Simulation summary

Crystal & Symmetry & Case & Theory & Remark & Result \\
\hline
ordered W0.5Mo0.5O3 & - & nanosheet, +0.75% biaxial strain in its plane & revTPSS & doubtful & electron affinity 6.9 eV \\
ordered AlP0.5As0.5 & Cm, monoclinic & - & GGA-PBEsol & doubtful & effective mass of electrons 0.31 m_e \\
AlB3N2As2 & P3m1, trigonal & - & MS2 & doubtful: it includes the strain energy of another functional's geometry & E_f -0.1 eV atom⁻¹ \\
HfZr3O8 & P-4m2 & - & GGA-PBEsol & - & mean atomic volume 11 Å3/atom \\
Mo4S5SeTe2 & Cm, monoclinic & - & PBE+rVV10L & - & effective mass of electrons 0.68 m_e \\
NaAuSe & P4/nmm, tetragonal & - & B3LYP & doubtful: the run may have ended in a false, metastable or unconverged electronic or spin state & computed bandgap 0.0 eV \\
LuAuSn & P6_3mc, hexagonal & at 3 GPa & GGA-PBEsol & - & density of states at the Fermi energy 0.149 states/eV per atom \\
In3B5N8 & P3m1, trigonal & - & r2SCAN+D3(BJ) & - & density of states within about 0.4 eV of the Fermi energy 0.240 states/eV per atom \\
ordered Ge0.5Si0.5S2 & I-4, tetragonal & +1.2% uniaxial strain along [110] & WC & - & strain energy per atom 0.181 meV atom⁻¹; σ (uniaxial, tension positive) 0.208 GPa \\
Sc2AlN3 & Immm & - & GGA-PBEsol & - & hole conductivity effective mass (directional harmonic mean) 0.394 m_e \\
CdZnSeTe & R3m, rhombohedral & +1.5% uniaxial strain along [1-100], other dimensions held & PET-MAD-S 1.6 (machine-learned potential) & - & lowest zone-center optical phonon frequency (negative if imaginary) 39.40 cm⁻¹ \\
La2NiSiS6 & P4/mmm & at 10 GPa & GGA-PBEsol & - & mean atomic volume 17 Å3/atom \\
ordered In0.5Ga0.5Se & P-6m2, hexagonal & - & HSE06@PBE & - & computed lowest direct bandgap 1.062 eV \\
Ag3VO4 & I-42m & - & GGA-PBE & - & computed bandgap 0.6 eV \\
WSe2 & - & sheet & GGA-PBEsol & - & lowest zone-center optical phonon frequency (negative if imaginary) 174.6 cm⁻¹ \\
ordered Al0.75In0.25Sb & P-43m, cubic & - & r2SCAN+D3(BJ) & - & mean atomic volume 30 Å3/atom \\